Simulation summary

Calculations on interstitial hydrogen just below the aluminum-terminated (100) surface of NiAl (H areal density 1.5 nm⁻², energetically preferred site in the top 2.15 Å of the solid) with BEEF-vdW on rescaled rev-vdW-DF2 geometries (remark: the same calculation in rev-vdW-DF2 missed its lab check on pure metals; the clean slab may be magnetic) yield an absorption energy (H taken from gaseous ½ H2, negative if exothermic) of 0.98 eV. Calculations on subsurface interstitial N under the Si/Ti-terminated TiSi(210) surface (axes b < c < a, 1.0 N atoms/nm², most stable site up to 2.15 Å deep) with r2SCAN+rVV10 on rescaled rev-vdW-DF2 geometries (remark: the same calculation in rev-vdW-DF2 missed its lab check on pure metals) yield an absorption energy (N taken from gaseous NH3 minus 3/2 H2, negative if exothermic) of 0.32 eV and an energy relative to N on the surface of 0.61 eV. With r2SCAN+rVV10 on rescaled rev-vdW-DF2 geometries, we obtain for interstitial nitrogen just below the scandium-terminated (010) surface of ScSi (axis convention c < a < b, Γ_N = 1.7 nm⁻², preferred site between 2.15 and 4.3 Å deep) (remark: the same calculation in rev-vdW-DF2 missed its lab check on pure metals; run without spin, though it may be magnetic) an absorption energy (N taken from gaseous NH3 minus 3/2 H2, negative if exothermic) of -0.14 eV. Calculations on an interstitial boron impurity just beneath the (100) face of molybdenum (1.3 × 10¹⁴ B atoms/cm², most stable position in the 2.15–4.3 Å depth range) with BEEF-vdW on rescaled rev-vdW-DF2 geometries (remark: the same calculation in rev-vdW-DF2 missed its lab check on pure metals) yield an absorption energy (B taken from gaseous BH3 minus 3/2 H2, negative if exothermic) of 0.39 eV and an energy relative to B on the surface of 2.50 eV.